First-principles data

Calculations on cubic cesium hydride (100) on a tetragonal calcium tungstate (001) substrate with r2SCAN+rVV10 with HSE06 band edges yield a valence band offset of CsH with respect to CaWO<sub>4</sub> of 3.57 eV and a conduction band offset of CsH with respect to CaWO<sub>4</sub> of 1.21 eV.
Calculations on orthorhombic BaCu<sub>2</sub>Se<sub>2</sub>(001) covered by cubic TbHg(110) with r2SCAN+rVV10 with HSE06 band edges (remark: this method failed a lab check: a barrier's change between two metals on one substrate; 4f levels left out) yield an n-SBH of 0.75 eV and a p-SBH of 0.94 eV.